Computed values

Ru(CO)₄* on O-precovered Ru(0001), 7.9 O nm⁻², 1.02 nm² of surface per periodic cell
functional: RPBE//rev-vdW-DF2
remark: the same calculation in rev-vdW-DF2 missed its lab check on clean surfaces; an adsorbed state may be short-lived; it may split as it lands
change in E_ads with respect to the pristine surface (positive = less strongly bound): 1.23 eV

Mo(CH2CHCH2)Cp(CO)2 adsorbed on Mo(110) precovered with 2.9 CH2CHCH2 per nm², 1.75 nm² cell
functional: rev-vdW-DF2
remark: this method missed its lab check on clean surfaces; the layer rearranges into a higher form than its reference, and a lower one may exist; an adsorbed state may be short-lived; it may split as it lands; the search may have missed a lower arrangement of the layer
change in E_ads with respect to the pristine surface (positive = less strongly bound): 2.77 eV

Ir(acac)3 adsorbed on Ir(111) precovered with 1.9 acac per nm², 1.61 nm² cell, acac: acetylacetonate
functional: RPBE//rev-vdW-DF2
remark: the same calculation in rev-vdW-DF2 missed its lab check on clean surfaces; it binds differently on the clean surface
change in E_ads with respect to the pristine surface (positive = less strongly bound): -0.69 eV